Computed values

double perovskite Sr2AlTaO6 (Fm-3m), S substituting for O, 8.33% S by r2SCAN0 => computed widest gap in the density of states around E_F 4.966 eV, computed energy separation between the highest filled and lowest empty states 4.966 eV
BaThP2O8 (C2/c) by HSE06 => computed widest gap in the density of states around E_F 7.492 eV, computed energy separation between the highest filled and lowest empty states 7.492 eV
S1 Se5 Sn2 Zr1 (Cm), N on the S site, dopant: N, 25% by HSE06+D3(BJ) (remark: doubtful: the k-mesh, or the interpolation on it, may be too coarse) => computed widest gap in the density of states around E_F 0.506 eV
ZrMo2O8 (zirconium molybdate) (P-3m1) by HSE06+D3(BJ) => computed widest gap in the density of states around E_F 4.645 eV, computed energy separation between the highest filled and lowest empty states 4.645 eV